DFT results

[DFT-PBE] open-framework Si (Si24) (Cmcm): mean electron mass = 0.30 m_e; vs expt.: Si (phase not stated): electron mass = 0.19 m_e (lowest value of the anisotropic mass)